{"compound": "C2H9N4O4As", "space_group": "Cc", "method": "r2SCAN+D3(BJ)", "remark": "doubtful", "conduction-band effective mass [mₑ]": 2.73}
{"compound": "scheelite-type lutetium orthovanadate", "space_group": "I4_1/a", "method": "r²SCAN", "conduction-band effective mass [mₑ]": 2.25}
{"compound": "C8H12O4", "space_group": "P-1", "system": "at p = 8 GPa", "method": "TASK", "conduction-band effective mass [mₑ]": 2.56}
{"compound": "SnPt3S8", "space_group": "C2/m", "system": "-2.4% biaxial strain in the (100) plane", "method": "r2SCAN+rVV10", "conduction-band effective mass [mₑ]": 0.45}
{"compound": "CdZnGeSe4", "space_group": "I-4", "system": "under biaxial strain of -3% in the (001) plane", "method": "GGA-PBEsol", "conduction-band effective mass [mₑ]": 0.11}
{"compound": "monoclinic aluminum niobate", "space_group": "C2/m", "system": "+0.75% [010] uniaxial strain", "method": "r2SCAN+D3(BJ)", "remark": "doubtful", "conduction-band effective mass [mₑ]": 1.33}
{"compound": "Ga4TeS3", "space_group": "Pm", "system": "sheared by +1.12% between the [100] and [010] axes", "method": "rev-vdW-DF2", "conduction-band effective mass [mₑ]": 0.18}
{"compound": "Cd5HgS3Te3", "space_group": "Cm", "system": "under biaxial strain of +1.6% in the (001) plane", "method": "r²SCAN", "conduction-band effective mass [mₑ]": 0.09}
{"compound": "La2TiGeO7", "space_group": "Cmc2_1", "method": "r²SCAN", "conduction-band effective mass [mₑ]": 2.96}
{"compound": "3R-tungsten disulfide", "method": "HSE06+D3", "conduction-band effective mass [mₑ]": 0.53}
{"compound": "Ba2SrCl6", "space_group": "P-62m", "method": "r2SCAN+D3(BJ)", "conduction-band effective mass [mₑ]": 0.58}
{"compound": "AgNa2VSe4", "space_group": "I-42m", "system": "on the lattice of KNa2VSe4", "method": "rSCAN", "conduction-band effective mass [mₑ]": 0.68}
{"compound": "NaCaIrH6", "space_group": "P4/nmm", "system": "(001) in-plane biaxial strain of +1.6%, no out-of-plane cell relaxation", "method": "r²SCAN", "conduction-band effective mass [mₑ]": 0.54}
{"compound": "Hf3TiO8", "space_group": "Cmmm", "method": "r²SCAN", "conduction-band effective mass [mₑ]": 1.51}
{"compound": "CaZnO2", "space_group": "Pmmn", "system": "under biaxial strain of +1.2% in the (001) plane", "method": "vdW-DF2", "conduction-band effective mass [mₑ]": 0.33}
{"compound": "C6H7BrO3", "space_group": "P1", "method": "HLE17", "conduction-band effective mass [mₑ]": 2.92}